{"compound": "Mg4IrCu", "space_group": "I422", "method": "vdW-DF3-opt2", "V/N [Å³ per atom]": 18}
{"compound": "TiRhAl₂", "space_group": "P6̄m2", "system": "lattice parameters set to TiAgAl₂ values", "method": "DFT (LDA)", "lowest zone-centre optic mode frequency (negative when imaginary) [cm^-1]": 110.7}
{"compound": "Li2MgPbSe3S", "space_group": "P1", "method": "DFT-PBEsol", "remark": "doubtful", "electron effective mass m* [mₑ]": 0.28}
{"compound": "NaCuC2", "space_group": "P4/mmm", "system": "+1% uniaxial strain along [100]", "method": "DFT-r2SCAN", "remark": "without LO-TO splitting", "maximum zone-center phonon frequency (no LO-TO splitting) [cm^-1]": 2000}
{"compound": "LuScN₂", "space_group": "P3m1", "method": "DFT-PBEsol", "V/N [Å³ per atom]": 12}
{"compound": "SrNiSi₂", "space_group": "R3m", "method": "DFT-PBEsol", "DOS within ~0.2 eV of E_F [states/eV per atom]": 0.383, "avg. Fermi velocity v_F [10⁵ m/s]": 4.296, "arithmetic mean of the Voigt and Reuss shear moduli [GPa]": 44.25, "E_VRH [GPa]": 113.1, "C11 [GPa]": 175.1, "C12 [GPa]": 80.04}
{"compound": "HfPdCuIn", "space_group": "F4̄3m", "system": "(110) plane strained biaxially by +4.5%", "method": "DFT-r2SCAN", "volumetric mass density [g/cc]": 10.91, "mean NN distance [angstrom]": 2.742, "d_min(In–first shell) [angstrom]": 2.716, "first-shell In bond distance (max.) [angstrom]": 2.969, "out-of-plane strain normal to (110) [%]": -4.086}
{"compound": "Cs3AuO", "space_group": "Pm-3m", "method": "DFT-PBEsol", "remark": "without LO-TO splitting", "maximum zone-center phonon frequency (no LO-TO splitting) [cm^-1]": 99}
{"compound": "Sr₂AuO₂I", "space_group": "R3̄m", "method": "DFT-PBEsol", "static k value": 9}
{"compound": "CuNi₂Si", "space_group": "P4/mmm", "method": "MACE-MPA-0 (machine-learned potential)", "V/N [Å³ per atom]": 11}
{"compound": "FeAlH₆", "space_group": "R3̄", "method": "DFT-HSE06", "remark": "without LO-TO splitting", "maximum zone-center phonon frequency (no LO-TO splitting) [cm^-1]": 2078}
{"compound": "Be₄Se₃O", "space_group": "P4̄3m", "method": "r2SCAN+D4", "electron effective mass m* [mₑ]": 0.39}